At the RPBE-D3//r2SCAN+rVV10 level, adsorbed Mo(CO)6 on amorphous HfO2 at an OH coverage of 6.7 groups per nm² (coverage 0.84 per nm², intact) (remark: not checked against measurements; one small patch, and a learned potential made the glass) shows an adsorption energy, negative when adsorption is favourable of -0.73 eV.
At the r2SCAN+rVV10 level, PhSH adsorbed on Si(100)-(2×1), with one Cl on each dimer atom (coverage 0.85 per nm², intact) (remark: not checked against measurements) shows an adsorption energy, negative when adsorption is favourable of -0.38 eV.
At the ωB97M-V//r2SCAN+rVV10 level, MoOCl4 on amorphous SiO2 carrying OSiMe3 and OH at 2.1 and 2.1 per nm², respectively (coverage 0.69 per nm², intact) (remark: not checked against measurements; one small patch, and a learned potential made the glass; the surface is metastable, as it has a lower form) shows an adsorption energy, negative when adsorption is favourable of -0.65 eV.
According to r2SCAN+rVV10, Ru(EtCp)2 adsorbed on fluorinated α-Al2O3(0001), with 15.3 bridging F per nm² (coverage 0.73 per nm², intact) (remark: not checked against measurements) has an adsorption energy, negative when adsorption is favourable of -0.62 eV.
According to rev-vdW-DF2, NH3 adsorbed on Mo(110) with an F precoverage of 7.1 nm⁻² (1.12 nm² cell) (remark: this method missed its lab check on clean surfaces) has a surface binding energy of the adsorbate, Eb (negative if bound) of -1.09 eV and a change in adsorption energy relative to the clean surface (positive = weaker binding) of 0.03 eV.
At the vdW-DF2 level, HNEt2 adsorbed on bare Ru(0001) (coverage 0.99 per nm², intact) (remark: the same calculation in r2SCAN+rVV10 missed its lab check) shows an adsorption energy, negative when adsorption is favourable of -1.02 eV.